Calculated properties

## Ca6SO2I6 (P-31m, no. 162)
DFT (LDA) results
remark: doubtful: it includes the strain energy of another functional's geometry
formation energy: -2.2 eV/atom

## CrRu2 (C2/m), +2.4% biaxial strain in the (001) plane, other dimensions held
DFT (r2SCAN) results
mean distance to the nearest neighbour: 2.576 Å
shortest distance from Ru to its first shell of neighbours: 2.568 Å
longest distance from Ru to its first shell of neighbours: 2.761 Å

## Ca5Pt4 (C2/m, no. 12), (001)-plane biaxial strain: +1.5%
DFT (r2SCAN) results
remark: doubtful: the k-mesh, or the interpolation on it, may be too coarse
density of states within about 0.2 eV of the Fermi level: 0.257 states/eV per atom

## CoGaAl2 (Cmcm, no. 63)
hybrid DFT (HSE06) results
formation energy: -0.2 eV/atom

## SnS2 (tin(IV) sulfide) (R-3m, no. 166)
HSE06+D3 results
calculated smallest direct gap: 2.416 eV
expt.: SnS2 (CdI2 type (C6), P-3m1): smallest direct gap = 2.88 eV (direct transition, optical absorption)

## Ag4TeSe2 (P1)
DFT (PBEsol) results
density of states within about 0.4 eV of the Fermi level: 0.177 states/eV per atom

## Sc6Zn5In (Cmmm, no. 65)
DFT (r2SCAN) results
formation energy: -0.4 eV/atom

## NbIrSi (Pnma)
WC results
remark: doubtful: it includes the strain energy of another functional's geometry
formation energy: -0.9 eV/atom

## CdHg2Zn3Se6 (Pmm2, no. 25)
DFT (PBEsol) results
onset of strong absorption (10 per μm): 1.874 eV
reflectance at 589 nm: 32.96 %
refractive index at 589 nm: 3.416
extinction coefficient at 589 nm: 0.938
refractive index at 193 nm: 2.143
extinction coefficient at 193 nm: 1.804

## V2MoTe6 (P-6m2)
TASK results
largest spin moment on one atom: 1.457 μB

## TaPt4S6Se4 (P3m1, no. 156)
r2SCAN+rVV10 results
formation energy: -0.6 eV/atom

## Li2WF6 (P-31m, no. 162), ordered, space group P-31m, 33% unlike pairs
DFT (PBEsol) results
energy relative to the P-31m order with 67% unlike pairs: 472.8 meV/atom